Simulation summary

HSE06 run on Cd1 Pb4 S4 Se1 (No. 160), cell parameters taken from Pb4GeS4Se finished: calculated smallest valence-to-conduction band gap at the same k-point = 1.068 eV
PBEsol run on As1 Ni5 Tl1 (No. 123) finished: near-Fermi-level density of states (DOS, window half-width ≈ 0.2 eV) = 0.264 states/eV per atom
LDA run on Hf1 O4 Sn1 (No. 31) finished: V/N = 12.1 Å³/atom
HSEsol run on Mn6GaGe (P4/mmm), +2% biaxial strain in the (100) plane finished: magnetic moment = 1.01 μ_B/atom
PBEsol run on Co3 Cr1 (No. 139), (001) biaxial strain, ε = -0.5% (remark: doubtful) finished: magnetic moment = 0.38 μ_B/atom
MN12-SX run on Ba3Ta2CrO9 (P-3m1) finished: magnetic moment = 0.13 μ_B/atom
LDA run on Au1 K1 Se1 (No. 63) (remark: doubtful: it relaxed to a cell whose proportions differ from the given one's by over 8%) finished: hole eff. mass (directional harmonic avg.) = 0.664 m_e
r²SCAN+D3(BJ) run on C4H9NO4Se (No. 7), pressure: 3 GPa finished: calculated smallest valence-to-conduction band gap at the same k-point = 4.038 eV
TM run on Ga1 N4 Sb1 Si1 (No. 146) (remark: doubtful: the cell isn't fully relaxed) finished: V/N = 17.1 Å³/atom
r²SCAN+D3(BJ) run on C24H12Br6 (No. 2) (remark: doubtful: the cell isn't fully relaxed) finished: heat of formation = 0.06 eV atom⁻¹
PBEsol run on Ba1 Co2 Pb2 (No. 139) finished: V/N = 23.4 Å³/atom
r²SCAN+D3(BJ) run on S4 Se2 Ta2 W1 (No. 187) finished: heat of formation = -1.04 eV atom⁻¹